DFT results

formula, symmetry, theory, result, measured
cupric sulfide, P42/mmc, PBEsol, mass density 4.544 g/cm3; mean distance to the closest neighbouring atom 2.268 Å; a 3.433 Å; c-axis lattice parameter 5.930 Å; S-site bond length averaged over the 4 nearest neighbours 2.268 Å, "CuS (covellite, P63/mmc): density 4.7 g/cm³ (specific gravity of mineral)"
W3TiSi5, Cm, r2SCAN, mass density 9.766 g/cm3; mean distance to the closest neighbouring atom 2.615 Å; a 8.630 Å; b lattice parameter 3.249 Å; c-axis lattice parameter 9.652 Å; interaxial angle β in the conventional cell 111.6 °, -